Simulation summary

Crystal & Symmetry & Case & Theory & Mean atomic volume [Å³ per atom] \\
\hline
LuCoIrGe2 & I-4m2 & -1.5% biaxial strain in the (001) plane & r²SCAN & 15.9 \\